Compound & Space group & Method & Formation energy [eV/atom] \\
\hline
ScInSi₂O₇ & No. 5 & SevenNet-0 (machine-learned potential) & -2.74 \\